Within DD-r2SCAN, a Si substitutional on In neighboring an In vacancy in CuAu-I ordered InGaAs$_{2}$ (ordered phase of the alloy, minimum-energy defect configuration at each q) (remark: not checked against measurements) is found to have a relaxation volume at charge -2, Fermi level at the top of the valence band of -40.0 Å^3, a defect relaxation volume in charge state -2 at E$_{F}$ = E$_{CBM}$ of -71.9 Å^3, a dΔE_f/dε for (001) in-plane biaxial strain (positive in tension), q = -2, ε$_{F}$ = 0 at the VBM of 231 meV/%, a min ∂E$_{form}$/∂ε for uniaxial stress along tetragonal [100], tension positive, minimum taken over orientations, charge state q = -2, ε$_{F}$ = VBM of 106 meV/% and a max. dE_f/dε over orientations (uniaxial stress ∥ [100], tetragonal cell, tensile ε > 0, q = -2, E$_{F}$ = E$_{VBM}$) of 121 meV/%.
Within HSEsol, a Ca substitutional on Y neighboring a F substitutional on O in cubic Y$_{2}$O$_{3}$ (global-minimum configuration found for each charge state) (remark: not checked against measurements) is found to have a relaxation volume at charge -1, Fermi level at the top of the valence band of 4.8 Å^3 and a defect relaxation volume in charge state -1 at E$_{F}$ = E$_{CBM}$ of 0.5 Å^3.